Task: estimate the DFT (LDA) result for a sheet of MgI2 in R-3m (1 layer).
Answer: cleavage energy 0.14 J/m²

Q: What does r2SCAN+rVV10 give for a sheet of FeTa2S6 in C2/m (2 layers)?
A: The cleavage energy is 0.37 J/m².